DFT results

Q: What does PBE0-D3(BJ)//ωB97X-D3(BJ) give for the gas-phase dissociative electron attachment e⁻ + LaO(OH) → La(OH)⁻ + O (remark: not checked against measurements)?
A: The minimum energy thermochemically required for the reaction at 0 K is 6.58 eV.